First-principles data

Cd3SSe2 in Cc, No. 9 / r2SCAN + spin-orbit coupling / undoped conductivity over relaxation time (best conducting, 600 K) 7.4e-05 ×10¹⁸ per Ω m s / undoped conductivity over relaxation time (best conducting, 900 K) 0.0055 ×10¹⁸ per Ω m s / undoped conductivity over relaxation time (second, 600 K) 7.2e-05 ×10¹⁸ per Ω m s / undoped conductivity over relaxation time (second, 900 K) 0.0054 ×10¹⁸ per Ω m s / undoped conductivity over relaxation time (third, 600 K) 7.2e-05 ×10¹⁸ per Ω m s / undoped conductivity over relaxation time (third, 900 K) 0.0053 ×10¹⁸ per Ω m s